Simulation summary

r²SCAN+D3(BJ) predicts that Bi2Sb2S2Te3Se (space group Cm) has a highest zone-center phonon frequency of the computed cell of 226.8 cm^-1 and an excess enthalpy over a mechanical mixture of Cm BiSbSTe2 and Cm BiSbSSe2 of 15.67 meV per atom.
GGA-PBEsol gives In5Sb3Te3 (space group Pmm2) a highest zone-center phonon frequency of the computed cell of 183.1 cm^-1.
r2SCAN meta-GGA predicts that CdAlInO4 (space group Imma) has a highest zone-center phonon frequency of the computed cell of 672.0 cm^-1 and an excess enthalpy over a mechanical mixture of Fd-3m CdAl2O4 and Fd-3m CdIn2O4 of 33.87 meV per atom.
SevenNet-0 (machine-learned potential) gives CuMg3Zn2 (space group Amm2) a highest zone-center phonon frequency of the computed cell of 265.9 cm^-1.
HSE06 hybrid DFT predicts that FrZnI3 (space group P63/mmc) has a highest zone-center phonon frequency of the computed cell of 149.4 cm^-1.
DFT-LDA predicts that GeSi3 (space group C2/m) has a highest zone-center phonon frequency of the computed cell of 510.1 cm^-1.
r2SCAN meta-GGA predicts that Sn5S2Se3 (space group Immm) has a highest zone-center phonon frequency of the computed cell of 186.3 cm^-1.
PET-OMat-S (machine-learned potential) gives Al2PN (space group P4/mmm) a highest zone-center phonon frequency of the computed cell of 536.8 cm^-1.
GGA-PBEsol gives Ta4Nb4NiPd3 (space group I4mm) (remark: doubtful: the k-mesh, or the interpolation on it, may be too coarse) a highest zone-center phonon frequency of the computed cell of 251.9 cm^-1.
GGA-PBEsol gives B1 magnesium selenide a highest zone-center phonon frequency of the computed cell of 223.0 cm^-1.
GGA-PBEsol gives BaSrCaSiCl2 (space group Imm2) (remark: doubtful: it relaxed to a cell whose proportions differ from the given one's by over 8%) a highest zone-center phonon frequency of the computed cell of 273.2 cm^-1 and an excess enthalpy over a mechanical mixture of Immm Ba2SrSiCl2 and Immm SrCa2SiCl2 of 18.77 meV per atom.
r²SCAN+D3(BJ) gives Na2Ca2AsP (space group P-4m2) a highest zone-center phonon frequency of the computed cell of 259.3 cm^-1.
PET-OMat-S (machine-learned potential) predicts that Mo2WRuCN (space group C2) has a highest zone-center phonon frequency of the computed cell of 758.4 cm^-1 and an excess enthalpy over a mechanical mixture of Imm2 Mo3RuCN and Imm2 W3RuCN of 9.801 meV per atom.
PET-OMat-S (machine-learned potential) predicts that Cu2CdGeSeSTe2 (space group Cm) has a highest zone-center phonon frequency of the computed cell of 292.0 cm^-1 and an excess enthalpy over a mechanical mixture of Fmm2 Cu2CdGeSe2Te2 and Fmm2 Cu2CdGeS2Te2 of -1.374 meV per atom.
GFN1-xTB (tight binding) gives SnSi3 (space group Pmm2) a highest zone-center phonon frequency of the computed cell of 482.0 cm^-1.
r2SCAN meta-GGA gives AgMgAlTe3 (space group Cm) a highest zone-center phonon frequency of the computed cell of 331.2 cm^-1 and a hole effective mass (harmonic mean over directions) of 0.661 m₀.
GGA-PBEsol gives Cs2NaIrCl6 (space group Fm-3m) a highest zone-center phonon frequency of the computed cell of 335.6 cm^-1, a Poisson's ratio (Voigt–Reuss–Hill average) of 0.271, a polycrystalline P-wave velocity of 3.064 km/s, a transverse acoustic velocity v_T in polycrystalline form of 1.718 km/s and a Debye temperature Θ_D from the average sound velocity of 190.7 K.
GGA-PBEsol predicts that B2SbAs (space group P-4m2) has a highest zone-center phonon frequency of the computed cell of 699.4 cm^-1 and an excess enthalpy over a mechanical mixture of F-43m BAs and F-43m BSb of 61.39 meV per atom.
r2SCAN meta-GGA predicts that Ca4Cd4SiGe3 (space group I4mm) has a highest zone-center phonon frequency of the computed cell of 232.7 cm^-1 and an excess enthalpy over a mechanical mixture of P4/nmm CaCdGe and P4/nmm CaCdSi of 0.097 meV per atom.
r2SCAN meta-GGA gives Ba4SnSiS8 (space group Pm) a highest zone-center phonon frequency of the computed cell of 518.8 cm^-1.
AM05 predicts that WO3 (space group P4/nmm) (-3.6% biaxial strain in the (100) plane) (remark: doubtful: the cell's symmetry or starting geometry may have kept it from a lower structure) has a highest zone-center phonon frequency of the computed cell of 1058 cm^-1, an elastic strain energy of 47.94 meV per atom and an average of the two in-plane principal stresses (tension taken as positive) of -5.213 GPa.
GGA-PBEsol gives CsKAu2Se2 (space group Amm2) a highest zone-center phonon frequency of the computed cell of 236.0 cm^-1.
HSE06 hybrid DFT gives YGaBAs3 (space group C2221) a highest zone-center phonon frequency of the computed cell of 572.6 cm^-1.
HSE06 hybrid DFT predicts that Zn2SnGeN4 (space group Pc) has a highest zone-center phonon frequency of the computed cell of 753.0 cm^-1 and an excess enthalpy over a mechanical mixture of Pna21 ZnGeN2 and Pna21 ZnSnN2 of 4.332 meV per atom.
vdW-DF2 predicts that rock-salt yttrium arsenide has a highest zone-center phonon frequency of the computed cell of 178.5 cm^-1.
HSE06 hybrid DFT predicts that Ca2Cu4Se3S (space group Cm) has a highest zone-center phonon frequency of the computed cell of 255.4 cm^-1 and an excess enthalpy over a mechanical mixture of P-3m1 CaCu2S2 and P-3m1 CaCu2Se2 of 5.113 meV per atom.
SevenNet-0 (machine-learned potential) gives Ti8Fe2ZnCd (space group I4/mmm) (remark: doubtful: it relaxed to a cell whose proportions differ from the given one's by over 8%) a highest zone-center phonon frequency of the computed cell of 256.8 cm^-1 and an excess enthalpy over a mechanical mixture of P4/mmm Ti4FeZn and P4/mmm Ti4FeCd of 9.264 meV per atom.
PBEsol+D3(BJ)-ATM predicts that CsTaF3 (space group Pm-3m) (remark: doubtful: the cells may be in different spin or electronic states, so their differences needn't come from the stated change) has a highest zone-center phonon frequency of the computed cell of 437.9 cm^-1.
r2SCAN meta-GGA gives Ba4CuAuO4Cl2 (space group C2/m) a highest zone-center phonon frequency of the computed cell of 630.1 cm^-1 and an excess enthalpy over a mechanical mixture of R-3m Ba2AuO2Cl and R-3m Ba2CuO2Cl of 0.607 meV per atom.
DFT-LDA predicts that ZnInGaTe2Se2 (space group C2) has a highest zone-center phonon frequency of the computed cell of 230.6 cm^-1 and an excess enthalpy over a mechanical mixture of C2 ZnIn2Te2Se2 and C2 ZnGa2Te2Se2 of 6.919 meV per atom.
r2SCAN meta-GGA gives Sr2AlFeO6 (space group Fm-3m) (remark: not the ground state) a highest zone-center phonon frequency of the computed cell of 768.5 cm^-1, a maximum spin magnetic moment on a single atom of 2.391 μ_B, a density of states within about 0.4 eV of the Fermi energy of 0.134 states/eV per atom and a DOS spin polarization near E_F of -46.16 %.
GGA-PBEsol gives chalcopyrite silver aluminum sulfide a highest zone-center phonon frequency of the computed cell of 434.8 cm^-1.